compound	system	functional	remark	result
gallium zinc oxide (amorphous, 1 Ga per 1 Zn)	O atom (bonded to 1 Ga and 3 Zn at 1.94 to 2.01 Å), quenched sample no. 7, free of defects	LAK on r2SCAN geometries	such values missed their lab check; a learned potential made the glass	NQCC C_Q for ¹⁷O -2.43 MHz
gallium zinc oxide (amorphous, 2 Ga per 1 Zn)	O atom (bonded to 2 Ga and 1 Zn; 3.47 Å from the defect) at an O vacancy (charge +2; the missing O was bonded to 2 Ga and 1 Zn; nearest metals Zn at 2.6 Å, Zn at 3.0 Å, Ga at 3.1 Å, Ga at 3.2 Å and Ga at 3.6 Å)	r²SCAN	such values missed their lab check; a learned potential made the glass	NQCC C_Q for ¹⁷O 5.31 MHz; quadrupole asymmetry parameter η 0.49